Calculated properties

| crystal | symmetry | theory | remark | result |
|---|---|---|---|---|
| Bi2ZnCoO6 | R3 | r²SCAN+U | - | band gap pressure coefficient -21.3 meV/GPa; calculated change in band gap per unit volumetric strain 2.47 eV; calculated V(∂E_g^dir/∂V) 0.83 eV; d ln μ/d ln V of the magnetic moment μ 3.92; bulk modulus B 116 GPa |
| Sn2Ni2NbLa | Pmn2_1 | r²SCAN shifted to the HSE06 gap | - | RI at 589 nm (along a) 4.11; b-axis refractive index at 589 nm 4.09; n_c(589 nm) 4.12 |
| ZnIr4La2As3 | P-4m2 | r2SCAN meta-GGA | - | enthalpy of formation -0.8 eV per atom |
| RhTiCa | P4/nmm | r2SCAN meta-GGA | - | atomic volume 22 Å³/atom |
| Mn3Cu2CsTe6 | C2/m | r²SCAN+rVV10 | - | atomic volume 27 Å³/atom |
| Au8Ca3Ge3 | C2/m | r2SCAN meta-GGA | - | plasma energy 3.91 eV; v_F,rms 5.66 ×10⁵ m/s; ρ_0λ product 19.2 ×10⁻¹⁶ Ω m²; minimum plasma energy ħω_p 3.22 eV; maximum plasma energy ħω_p 4.54 eV; ρ × λ (best axis) 14.4 ×10⁻¹⁶ Ω m² |
| CdYCsTe3 | Cmcm | r²SCAN+rVV10 | - | electron DOS mass m_de 0.89 m_e; effective conduction band density of states (300 K) 2.1e+19 cm^-3; energy separation to the next conduction band 0.14 eV; hole eff. mass 0.50 m_e; m*_DOS,h 0.74 m_e; VB effective density of states at room temperature 1.6e+19 cm^-3 |
| SnNiAgS4 | Imma | HSE06 hybrid DFT | - | calculated band gap 0.0 eV |
| La2Cu2O5 | P42/m | r²SCAN+U | - | oxygen 2p occupation number per atom 4.9; band center ε_2p − E_VBM of occupied O states -2.49 eV |
| RhNiSr2Ba6 | Fm-3m | r2SCAN meta-GGA | - | average Bader volume per Ba atom 41.5 Å3; average Bader volume per Sr atom 80.6 Å3; average Bader volume per Ni atom 39.3 Å3; average Bader volume per Rh atom 43.7 Å3 |
| Ga3IrSc | Pm-3m | r2SCAN meta-GGA | - | atomic volume 16 Å³/atom |
| Li5TaO5 | C2/c | r2SCAN meta-GGA | - | tantalum 5d occupation number per atom 2.5; band center ε_5d − E_VBM of occupied Ta states -3.24 eV; oxygen 2p occupation number per atom 5.2; band center ε_2p − E_VBM of occupied O states -1.81 eV |
| Ga2Ca5As6 | Pbam | r2SCAN meta-GGA | - | band center ε_4p − E_VBM of occupied As states -2.40 eV |
| In4Au4Ca3 | Immm | r2SCAN meta-GGA | metallic, and in good metals electrons carry most of the heat | B/G 3.36; longitudinal speed of sound 3.34 km/s; shear wave velocity 1.54 km/s; average acoustic velocity 1.74 km/s; T_Debye 180 K; κ_L,min 0.43 W m-1 K-1 |
| Rb5H3Cl2 | C2/m | r²SCAN+rVV10 | - | electron effective mass at 16° from the a axis 0.50 m_e; conduction-band effective mass along b 0.56 m_e; electron effective mass m_e* at 16° from the (001) normal 2.6 m_e |
| In2ZnPt2RhZr3 | Amm2 | r2SCAN meta-GGA | - | atomic volume 19 Å³/atom |
| Bi2RhCoTi2 | Pm | r2SCAN meta-GGA | - | 46 component of the elastic stiffness tensor in Voigt notation -8.0 GPa |
| Zn3AgY | Cmcm | r2SCAN meta-GGA | - | abs. cross section per particle volume (small sphere in water, 400–700 nm) 27 μm²/μm³; abs. cross section per particle volume (small sphere in water, 700–1350 nm) 3.5 μm²/μm³ |
| AmAl2CeO6 | Imm2 | r²SCAN+U | - | magnetic moment per atom 0.7 μB/atom |
| (NH4)2SrFe(CN)6 | P2_1/c | r²SCAN+rVV10 | - | conduction-band effective mass at 2° from the c axis 3.7 m_e; conduction-band effective mass along b 9.1 m_e; m_e* at 2° from the (100) plane normal 22 m_e |
| PrSbTe | P4/nmm | r²SCAN+rVV10 | - | ε″ (interband, 3 eV) 11; ε″ (interband, 5 eV) 13 |
| Ni7As2Te | I4/mmm | r2SCAN meta-GGA | - | ε″ (interband, 0.5 eV) 106; ε″ (interband, 0.75 eV) 35; ε″ (interband, 1 eV) 28; ε″ (interband, 1.25 eV) 22; ε″ (interband, 1.5 eV) 19; ε″ (interband, 2 eV) 15 |
| UCu2Li2S4 | C2/m | r2SCAN meta-GGA | - | U spin moment magnitude (with SOC) 1.78 Bohr magnetons |
| LaAgI4 | C2/m | r²SCAN+rVV10 | - | atomic volume 40 Å³/atom |